| Compound | Space group | System | Theory | DOS near E$_F$ (about ±0.4 eV) [states/eV per atom] |
|---|---|---|---|---|
| CaHg | Cmmm | Ga substituting for Hg, under +1% of biaxial strain in the (110) plane, 1 in 16 | vdW-DF-cx | 0.591 |
| C15 ScAl$_2$ | Fd-3m, no. 227 | neutral Al-on-Sc antisite (Al$_{Sc}$), calculated in a cell of 24 atoms | DFT (PBE) | 0.515 |
| ThCr2Si2-type ScCo$_2$Si$_2$ | - | - | DFT (PBEsol) | 0.548 |
| hexagonal W$_2$MoN$_3$ | P-6m2, no. 187 | (0001) biaxial strain, ε$_∥$ = +2% | r²SCAN+SOC | 0.538 |